Computed values

PBEsol predicts that Ti2MnZnGa4 (P4/mmm) has a net magnetic moment of 0.00 μB per atom.
r2SCAN+U predicts that FeGa2LiMo2O8 (Cm, monoclinic) has a net magnetic moment of 0.00 μB per atom.
r2SCAN+DMFT at 600 K with a fixed double counting gives ScFe6Ga6 (Immm) (double counting: fixed, bands: r2scan, kelvin: 600) a magnetic ions' share of the states at the poorer edge of the gap by DMFT, taken as 0 if there is no gap or a wide band sets it of 0.00 %.
r²SCAN predicts that GeRuTi (Pnma, orthorhombic) has a formation energy of -0.64 eV per atom.
When GeSe2 (P21/c) is measured, the band gap is 2.5 eV (crystalline). r2SCAN+rVV10 predicts that beta-GeSe2 (P21/c) (no spin) has a computed least direct gap of 1.85 eV.
r2SCAN+rVV10 predicts that a (110) slab of AgBrPb3Se3 (Pm-3m, cubic) (remark: perhaps lowered by a distortion) has a surface energy of 0.30 J/m².
r2SCAN+rVV10 predicts that RhS3Ti (P21/c, monoclinic) has a volume of 16.5 Å³ per atom.
r2SCAN+rVV10 predicts that P5ScTi4 (P-3m1, trigonal) has a formation energy of -1.39 eV per atom.